Within r2SCAN+rVV10, Cu2Si2S5 (space group Cmc21) is found to have a formation energy from the elements of -0.61 eV per atom.
Ag7CdIn4 (space group C2/m) was studied in r2SCAN meta-GGA, where its formation energy from the elements equals -0.03 eV per atom.
Within HSE06 hybrid DFT, Sc2TiO5 (space group P21/m) is found to have a formation energy from the elements of -3.57 eV per atom.
Within r2SCAN+rVV10, Fe2AsP3 (space group Pm) is found to have a formation energy from the elements of -0.37 eV per atom.